With PET-OMat-S (machine-learned potential), we obtain for HfCoNiSi2 [#119] (+0.75% biaxial strain in the (100) plane) a V/N of 14 Å³/atom. With DFT-LDA, we obtain for beryllium selenate [#82] an effective mass of electrons of 0.78 m_e. With GGA-PBE, we obtain for W2Mo3 [#12] (+0.75% uniaxial strain along [100]) a computed band gap of 0.0 eV. With SevenNet-l3i5 (machine-learned potential), we obtain for Al5P3As2 [R3m] a ΔEf of -0.6 eV atom⁻¹. With r²SCAN, we obtain for Mg2SSe [#160] a relative energy vs. P-4m2 ordering of 2.466 meV/atom. Calculations on ZnSnN2 [P-6m2] with optB88-vdW yield a V/N of 14 Å³/atom. With PBE+U, we obtain for a two-dimensional structure of vanadium(III) bromide (+1.5% biaxial strain in its plane) a largest local magnetic moment (spin contribution) of 2.137 μB. Calculations on Hf2Zr3VN6 [C2] (-3% uniaxial strain along [010]) with r2SCAN+SOC yield a density of states N(E) averaged over approximately EF ± 0.4 eV of 0.361 states/eV per atom.